Computed values

Experiment gives MoS2 (P63/mmc) an electron affinity of 4 eV. Within HSE06@PBE, a two-dimensional structure of 3R-MoS2 (2 monolayers) (remark: doubtful) is found to have a CBM depth below vacuum of 3.77 eV.
Within DFT-PBEsol, a two-dimensional structure of GeSSe3Sn (remark: doubtful) is found to have a CBM depth below vacuum of 5.46 eV.
The (100) surface of Ga4AlPAs4 (I-4m2) (8.0 Å film) was studied in DFT-HSE06, where its CBM depth below vacuum equals 3.81 eV.
The (110) facet of tetragonal Ba3P2SZn (P4/mmm, no. 123) (13.2 Å thick film) was studied in DFT-PBEsol, where its CBM depth below vacuum equals 2.22 eV.
The (110) facet of tetragonal AlN2Sc (P4/mmm, no. 123) (8.7 Å thick film) was studied in DFT-PBE, where its CBM depth below vacuum equals 2.25 eV.
Within DFT (LDA), the (101) surface of rutile GeO2 (P42/mnm) (7.3 Å film) is found to have a CBM depth below vacuum of 5.60 eV.
Within HSE06@PBE, the (010) facet of monoclinic Be3S4Se2Zn3 (Cm, no. 8) (16.8 Å thick film) is found to have a CBM depth below vacuum of 3.05 eV.
The (101) surface of RbInTe2 (I4/mcm) (8.5 Å film) was studied in DFT-PBEsol, where its CBM depth below vacuum equals 3.27 eV.
Within DFT-PBE, a two-dimensional structure of rhombohedral Ga2SeTe (R3m, no. 160) (3 monolayers) (remark: doubtful) is found to have a CBM depth below vacuum of 3.87 eV.
The (11-20) facet of rhombohedral Hg4Te5Zn (R3m, no. 160) (6.8 Å thick film) was studied in DFT-PBEsol, where its CBM depth below vacuum equals 4.07 eV.
Experiment gives SnO2 (P42/mnm) an electron affinity of 4.8 eV. Within DFT-HSE06, the (001) surface of rutile SnO2 (P42/mnm) (8.1 Å film) is found to have a CBM depth below vacuum of 5.73 eV.
Within DFT (LDA), the (11-20) facet of trigonal AlAs2Ga2P (P3m1, no. 156) (5.9 Å thick film) is found to have a CBM depth below vacuum of 5.08 eV.
A two-dimensional structure of MoSe2 was studied in DFT-PBE, where its CBM depth below vacuum equals 3.87 eV.
The (11-20) surface of Ga2BAs3 (P3m1) (3.9 Å film) was studied in DFT-r2SCAN, where its CBM depth below vacuum equals 3.74 eV.
The (010) surface of monoclinic Ga2S3 (Cc) (6.4 Å film) was studied in DFT-PBEsol, where its CBM depth below vacuum equals 4.04 eV.
Within HSE06@PBE, the (100) facet of orthorhombic Al5NP4 (Imm2, no. 44) (5.6 Å thick film) is found to have a CBM depth below vacuum of 4.68 eV.